[DFT-r2SCAN] an extra Ag atom in amorphous Ru50Ti50, relaxed from the largest voids, mean over sites (remark: a learned potential made the glass): Bader charge of Ag at rest = -0.76 e, V_Bader(Ag) at the energy minimum = 18.6 Å3, magnetic moment on Ag at its relaxed site = 0 μ_B, nearest-neighbour distance from Ag at its equilibrium position = 2.58 Å
[r2SCAN on r2SCAN+rVV10 geometries] bare Ag(111) surface, surface Ag atom (bonded to 9 Ag, and to C of the adsorbate; 0.1 Å above the adsorbate-free surface's top heavy atom) beside the adsorbed product of the step ZnEt2 → ZnEt* + Et*, coverage 0.87 per nm² (remark: the product may have lower forms): Ag Bader charge (ground state) = 0.06 e, final-state partial charge on Ag from Bader analysis, including the charge of the core hole = 0.49 e
[DFT-r2SCAN] copper (space group Fm-3m, No. 225), (111) cleavage through a layer of substitutional Ag on Cu sites, 6.03 Ag per nm² or 1 per 3 primitive cells of the plane, neutral cell, cut between atomic planes 2.06 Å apart, with Ag in the crystal before cleaving: partial charge on silver from Bader analysis = -0.18 e, closest Ag-Cu contact = 2.527 Å, elongation along the sheet normal = 0.21 Å